Crystal	Space group	Theory	Result
orthorhombic F4Pb2SeZn	No. 44	DFT-HSE06	theoretical direct gap Eg^dir 2.88 eV; theoretical SOC-corrected band gap 2.76 eV
Ba12Zn12ZrTiS28	I4/m	HSEsol	theoretical direct gap Eg^dir 2.23 eV; theoretical SOC-corrected band gap 2.18 eV; theoretical density 4.53 g/cm^3; energy relative to competing phases 10 meV/atom
Ba2ZnO2Te	P4/mmm	HSEsol	theoretical direct gap Eg^dir 0.82 eV; theoretical SOC-corrected band gap 0.52 eV; theoretical density 6.48 g/cm^3; energy relative to competing phases 72 meV/atom
trigonal BaMgO2	No. 152	DFT-HSE06	theoretical direct gap Eg^dir 4.86 eV; theoretical SOC-corrected band gap 4.74 eV
Tl2TiO3	Pnma	DFT-HSE06	theoretical direct gap Eg^dir 2.86 eV; theoretical SOC-corrected band gap 2.72 eV
tetragonal ordered Sr0.5Ca0.5Zr0.5Ti0.5N2	No. 99	HSEsol	theoretical direct gap Eg^dir 1.96 eV; theoretical SOC-corrected band gap 1.93 eV; theoretical density 4.54 g/cm^3; energy relative to competing phases 129 meV/atom
orthorhombic Cu3Hg2I7	No. 20	DFT-HSE06	theoretical direct gap Eg^dir 1.54 eV
CaGeOSe2	P212121	DFT-HSE06	theoretical direct gap Eg^dir 3.38 eV
orthorhombic Bi2Nb4O13	No. 36	DFT-HSE06	theoretical direct gap Eg^dir 3.55 eV; theoretical SOC-corrected band gap 3.47 eV
YRu2Sb	Fm-3m	DFT-HSE06	theoretical direct gap Eg^dir 0.21 eV; theoretical SOC-corrected band gap 0.09 eV
monoclinic CuKRbSe4V	No. 13	DFT-HSE06	theoretical direct gap Eg^dir 2.02 eV
trigonal CaO6SnTe	No. 149	DFT-HSE06	theoretical direct gap Eg^dir 4.90 eV
monoclinic FeLa2NaO6	No. 14	DFT-HSE06	theoretical direct gap Eg^dir 2.97 eV
monoclinic ordered AgAu2In1.5Ga1.5O6	No. 12	DFT-HSE06	theoretical direct gap Eg^dir 1.35 eV; theoretical SOC-corrected band gap 1.25 eV; theoretical density 9.04 g/cm^3; energy relative to competing phases 54 meV/atom
triclinic As6S5	No. 1	DFT-HSE06	theoretical direct gap Eg^dir 2.32 eV
orthorhombic BrCdPZn	No. 33	DFT-HSE06	theoretical direct gap Eg^dir 2.44 eV